BaLaZn2Si2 [C2/m] by HSE06 hybrid DFT → atomic volume 25 Å³/atom
NbAu5 [Cmmm], -0.8% uniaxial strain along [001] by r2SCAN+D3(BJ) → atomic volume 17 Å³/atom